First-principles data

| Formula | Space group | System | Theory | Remark | Energy of formation [eV] |
|---|---|---|---|---|---|
| FeNiZn2 | P4mm | neutral Fe-on-Zn antisite (next to 4 Ni and 8 Zn), 32-atom cell, from the pure elements | HSE06 | doubtful: it includes the strain energy of another functional's geometry | 0.2 |
| Rb2PdAgF6 | #139 | neutral F monovacancy (V_F) (site 2 of 2), vs. pure elements, 30 atoms/cell | WC | doubtful: it includes the strain energy of another functional's geometry | 2.9 |
| ordered Cd0.4Hg0.6S0.6Se0.4 | #44 | neutral Li in an interstitial position (Li_i), vs. pure elements, 30 atoms/cell | r2SCAN+rVV10 | - | -0.8 |
| AgGa4Al3 | #2 | neutral Al monovacancy (V_Al) (12-fold site), vs. pure elements, 32 atoms/cell | r2SCAN | doubtful | 0.1 |
| Ba2MgAu4Ge3 | P-4m2 | neutral Mg interstitial, 30-atom cell, from the pure elements | SevenNet-0 (machine-learned potential) | - | 0.6 |
| CsRbHgTe | #216 | neutral Te on the Hg site (Te_Hg), vs. pure elements, 32 atoms/cell | r2SCAN+D4 | doubtful: it includes the strain energy of another functional's geometry | 0.8 |
| ScAl5N6 | #156 | neutral N interstitial (N_i), vs. pure elements, 48 atoms/cell | PBEsol | - | 3.3 |
| CsAuCdSe2 | C2/m | neutral Au vacancy, 30-atom cell, from the pure elements | MACE-MPA-0 (machine-learned potential) | - | 0.3 |
| Ti3VWC5 | #160 | neutral C monovacancy (v_C) (site 1 of 5), vs. pure elements, 40 atoms/cell | HSE06 | doubtful: it includes the strain energy of another functional's geometry | -0.1 |
| Hg3Zn3SeTe5 | #6 | neutral Hg on the Zn site (Hg_Zn) (site 2 of 3), vs. pure elements, 24 atoms/cell | vdW-DF2 | - | 1.2 |
| Fe6NiGaN2 | #225 | neutral Ni on the Ga site (Ni_Ga), vs. pure elements, 40 atoms/cell | PBEsol | - | 1.0 |
| Nb3Te2 | #139 | neutral Nb on the Te site (Nb_Te), Te-rich case, periodic cell with 25 atoms | HSE06+D3(BJ) | doubtful: it includes the strain energy of another functional's geometry | 3.9 |